| compound | symmetry | theory | remark | result |
|---|---|---|---|---|
| BaMgInSn2 | I-4m2 | DFT (r2SCAN) | - | mean Bader charge (Ba) 1.26 e; mean Bader charge (Mg) 1.47 e; mean Bader charge (In) -0.25 e; mean Bader charge (Sn) -1.24 e |
| Al3 Au1 Si2 Zr3 | P-62m, no. 189 | DFT (r2SCAN) | - | mean Bader charge (Zr) 1.35 e; mean Bader charge (Au) -3.16 e; mean Bader charge (Al) 1.37 e; mean Bader charge (Si) -2.50 e |
| Au5 Cu5 Zn2 | C2/m, no. 12 | DFT (r2SCAN) | - | resistivity times mean free path along worst axis 12.4 ×10⁻¹⁶ Ω m² |
| Er1 P3 Zn3 | P6₃/mmc, no. 194 | hybrid DFT (HSE06) | 4f levels left out | computed band gap 0.83 eV |
| TiPdZnAl | F-43m | DFT (r2SCAN) | - | volume 14.8 Å³ per atom |
| In5 Lu1 Rh1 | P4/mmm, no. 123 | DFT (r2SCAN) | - | absorption of a small sphere in water (400 to 700 nm) 14 μm²/μm³; absorption of a small sphere in water (700 to 1350 nm) 4.8 μm²/μm³ |
| Fe5RhAl6 | Cmmm | DFT (r2SCAN) | - | elastic constant (C44) 97.5 GPa; elastic constant (C55) 97.4 GPa; elastic constant (C66) 119 GPa |
| O4 W1 Zr1 | I4₁/amd, no. 141 | r2SCAN+U | - | mean Bader basin volume (Zr) 9.6 Å³; mean Bader basin volume (W) 11.0 Å³; mean Bader basin volume (O) 10.7 Å³ |
| Ca2 Mn1 S3 | Pnma, no. 62 | DFT (r2SCAN) | - | bulk modulus 55 GPa |
| Cr1 Fe2 Mn1 | Immm, no. 71 | DFT (r2SCAN) | - | unscreened plasma energy of free electrons 3.91 eV; least unscreened plasma energy over polarisations 2.78 eV; lowest plasmon 16.17 eV; sunlight absorbed by an opaque piece 43 %; daylight through a 10 nm film 16 %; width of hyperbolic range 0.00 eV |
| As1 Cs2 Li1 O4 | Cmc2₁, no. 36 | DFT (r2SCAN) | - | mean Bader basin volume (Cs) 34.0 Å³; mean Bader basin volume (Li) 3.1 Å³; mean Bader basin volume (As) 7.9 Å³; mean Bader basin volume (O) 17.8 Å³ |
| Mn4 Sc1 W1 | F-43m, no. 216 | DFT (r2SCAN) | metallic, and in good metals electrons carry most of the heat | bulk over shear modulus 1.26; longitudinal sound speed 4.77 km/s; transverse sound speed 2.96 km/s; mean sound speed 3.26 km/s; Debye temperature 396 K; minimum lattice thermal conductivity 0.99 W/(m K) |
| Ir3 La2 Pt1 Si4 | P-4m2, no. 115 | DFT (r2SCAN) | - | field gradient Vzz (La) 7.21 ×10²¹ V/m²; field gradient's asymmetry (La) 0.17; quadrupole coupling size (La) 35.9 MHz; highest NQR line (La) 7.67 MHz |
| Al3 Ba1 Ge1 | I4mm, no. 107 | DFT (r2SCAN) | - | volume 23.1 Å³ per atom |
| Bi9 Ca1 La2 | P4/mmm, no. 123 | r2SCAN+rVV10 | - | nearest neighbours (Bi–Bi) 3.49 Å; nearest neighbours (Ca–Bi) 3.49 Å; nearest neighbours (La–Bi) 3.49 Å |
| titanium(II) oxide | Cm, no. 8 | hybrid DFT (HSE06) | - | sizes of the largest moments within atomic spheres (Ti) 0.88 μB |